According to DFT-PBEsol, a (001)-oriented surface of La3InSn3 in C2/m (14.7 Å film) has a surface formation energy of 0.87 J/m².
According to MS-PBEl, a (100)-oriented surface of Pt3Pd7 in C2/m (20.6 Å film) (remark: doubtful: it includes the strain energy of another functional's geometry) has a surface formation energy of 1.94 J/m².